Calculated properties

Compound	Space group	System	Theory	Remark	Result
Ti2Si3	Fdd2, No. 43	-	vdW-DF-cx	-	mean density of states in a window of roughly ±0.2 eV centred on E_F 0.602 states/eV per atom
CaPtPb2O6	Cmmm	+3% uniaxial strain along [100]	DFT-HSE06	without LO-TO splitting	highest optical phonon frequency at Γ 648 1/cm
CuNi2AuN	P4/mmm	-	PET-OMat-S (machine-learned potential)	-	Voigt–Reuss–Hill shear modulus 62.92 GPa; isotropic Young's modulus in the Voigt–Reuss–Hill (VRH) scheme 169.5 GPa; stiffness matrix element C11 302.8 GPa; stiffness matrix element C12 156.7 GPa; stiffness matrix element C13 125.6 GPa; stiffness matrix element C33 253.8 GPa
MgAgZn	Imma, No. 74	-	DFT-PBEsol	-	lowest ω_opt(Γ) (< 0 if imaginary) 40.21 1/cm; electron-phonon coupling constant λ 0.304; electronic MFP λ_e (T = 300 K) 17.08 nm
PdGeTe	Pmn21	-	DFT-PBEsol	-	E_form -0.33 eV atom⁻¹
RbLiTe	P4/nmm	-	DFT-PBEsol	-	electron effective mass 0.23 m_e
bcc vanadium metal	-	under uniaxial strain of +0.75% in the [111] direction	DFT (LDA)	-	ρ_0λ along c 3.387 10⁻¹⁶ Ω m²
Ga3PAsSb	Cm, No. 8	-	DFT-r2SCAN	-	theoretical density 5.098 g cm⁻³; avg. NN distance r_NN 2.429 Å; lattice parameter a 13.47 Å; b-axis length 4.066 Å; cell length c 5.742 Å; β (conventional cell) 115.2 °
Pb3Ge2Si	P3m1, No. 156	-	DFT-PBEsol	-	stiffness matrix element C33 80.29 GPa; stiffness matrix element C44 19.24 GPa; ν_H 0.287; speed of sound (longitudinal, polycrystalline) 3.183 km s⁻¹; v_t (polycrystal) 1.740 km s⁻¹; Θ_D (elastic) 184.0 K
ordered Cd0.6Hg0.4S	R3m, No. 160	under uniaxial strain of -2% in the [0001] direction	DFT-r2SCAN	-	lowest ω_opt(Γ) (< 0 if imaginary) 19.03 1/cm
SrMg2N2	P-3m1, No. 164	-	OFR2	-	cell volume per atom 14.2 Å³/atom
Ni3InSn2	R32, No. 155	-	SevenNet-l3i5 (machine-learned potential)	-	bulk modulus B_0 111 GPa